tetragonal CdHgS₂ (P4̄m2, tetragonal) / PBE+D3(BJ) / C33 66.75 GPa / C44 22.55 GPa / ν (Hill average) 0.383 / polycrystalline P-wave velocity 3.560 km s⁻¹ / v_t (polycrystal) 1.549 km s⁻¹ / Θ_D (elastic) 176.5 K
tetragonal Zr₂FeB₂ (P4/mbm, tetragonal), +2.4% shear strain between [001] and [100] / WC / magnetic moment 0.05 μB per atom
cubic GaSe (Fm3̄m, cubic) / MACE-MPA-0 (machine-learned potential) (remark: doubtful: it includes the strain energy of another functional's geometry) / ΔE relative to R3m 216.3 meV/atom
RuSi (P213), on the lattice of FeSi / MACE-MPA-0 (machine-learned potential) (remark: without LO-TO splitting) / highest phonon wavenumber at q = 0 (without LO–TO splitting) 543 cm⁻¹
trigonal MgCdZnTe₃ (P3m1, trigonal) / DFT-PBE / Θ_D (elastic) 181.5 K
rhombohedral HgSbSe₂ (R3̄m, rhombohedral) / WC / mean density of states in a window of roughly ±0.2 eV centred on E_F 0.475 states/eV per atom / average v_F 7.344 10⁵ m/s
Mn₂SeTe, two-dimensional crystal / AM05 (remark: not the ground state; doubtful) / work function Φ 4.42 eV
Ta3NbO10 (Pm) / DFT (LDA) / calculated direct gap E_g,dir 2.561 eV
hexagonal LaRh₃Ga₂ (P6/mmm, hexagonal), -1% biaxial strain in the (0001) plane / DFT-PBEsol / out-of-plane strain normal to (0001) 0.871 %
tetragonal HfSn₃O₆ (P4/mmm, tetragonal) / DFT (LDA) / calculated band gap E_g 1.78 eV
hexagonal MoSeTe (P6̄m2, hexagonal), +5.4% shear strain between [11-20] and [1-100] / rev-vdW-DF2 / average nearest-neighbor distance ⟨d_NN⟩ 2.623 Å / minimum distance from Mo to its nearest neighbors 2.543 Å / d_max from Mo to its first coordination shell 2.735 Å
orthorhombic K₃Ca₂SbO₆ (Fddd, orthorhombic), -2.4% uniaxial strain along [010] / DFT-PBEsol / calculated direct gap E_g,dir 2.977 eV